Calculated properties

ordered AlSi0.25Ge0.75P (No. 8) by HSE => theoretical Eg 1.27 eV
AgAuGa2Se4 (silver gold gallium selenide) (No. 82) by r²SCAN (remark: doubtful: the gap is so narrow that the bands may be inverted) => me* 0.04 m_0
InGa5As5Sb (P3m1) by HISS => average volume per atom 24.3 Å³/atom
La2YF3Br6 (C2/m) by optPBE-vdW (remark: doubtful) => hole effective mass mh* harmonically averaged over directions 1.781 m_0